Crystal; Theory; Remark; φBn [eV]; φBp [eV]
tetragonal W₅Si₃ (100)/SiO₂ (001) [I4̄2d] interface; r2SCAN+rVV10 with HSE06 band edges; this method failed a lab check: a barrier's change between two metals on one substrate; 2.35; 5.47
I4/mmm In(101) on P63/mmc MoS2(0001); r2SCAN+rVV10 with HSE06 band edges; this method failed a lab check: a barrier's change between two metals on one substrate; 0.389; 1.06
orthorhombic Fe₃C (010)/rhombohedral Al₂O₃ (011̄2) interface; r2SCAN+rVV10 with HSE06 band edges; this method failed a lab check: a barrier's change between two metals on one substrate; 4.30; 3.89
cubic LaNi₂ (110)/orthorhombic CaTiO₃ (100) interface; r2SCAN+rVV10 with HSE06 band edges; this method failed a lab check: a barrier's change between two metals on one substrate; 0.204; 3.72